At the r2SCAN+rVV10 level, Ba3AlSb3 (space group #64) shows a K_0 of 34 GPa.

At the r2SCAN level, Ruddlesden-Popper Sr2ZrO4 shows a m_h* (ab plane) of 2.4 m₀ and a hole effective mass along c of 1.1 m₀.